Simulation summary

hexagonal ordered Ti0.5Zr0.5N [P-6m2] by GGA-PBE → ΔH_f -1.66 eV atom⁻¹